Simulation summary

Calculations on Au6Ga3Nb2Ta (space group Cmmm) with DFT (LDA) (remark: doubtful: it includes the strain energy of another functional's geometry) yield an energy of mixing from NbAu2Ga and TaAu2Ga in the P4/mmm structure of -0.643 meV/atom.